At the HSE06 hybrid DFT level, O substituting for N (next to 1 Al and 3 Ga) in InGa5Al2N8 (space group P-4m2) (1 in 16) (remark: doubtful) shows a substitutional energy of -0.60 eV.

At the r2SCAN+rVV10 level, iodine substituting for polonium in cubic Ba2CdPoO6 (space group Fm-3m) (1 out of 4) (remark: doubtful) shows a substitutional energy of 0.24 eV.

According to r2SCAN+rVV10, gallium substituting for aluminum in orthorhombic Al2MnWO8 (space group Cmmm) (1 out of 4) has a substitutional energy of 3.11 eV.

According to AM05, Pb substituting for Ba in BaUO4 (space group Pbcm) (1 in 4) (remark: doubtful: it includes the strain energy of another functional's geometry) has a substitutional energy of 4.36 eV.

At the r2SCAN+D3(BJ) level, sodium substituting for tantalum (site 1 of 2) in hexagonal SrTa4O11 (space group P6_322) (1 out of 8) shows a substitutional energy of 14.44 eV.

At the DFT-LDA level, Bi substituting for Sn (site 3 of 3) in Ca2AgZn3Sn4 (space group C222) (1 in 12) (remark: doubtful: it includes the strain energy of another functional's geometry) shows a substitutional energy of 0.21 eV.

According to DFT-LDA, zinc substituting for indium (4-fold site) in tetragonal InTe (space group I4/mcm) (1 out of 16) (remark: doubtful: it includes the strain energy of another functional's geometry) has a substitutional energy of -0.01 eV.

According to DFT (PBEsol), fluorine substituting for oxygen (4-fold site) in monoclinic Ag2In2GeO6 (space group C2/m) (1 out of 18) has a substitutional energy of -0.41 eV.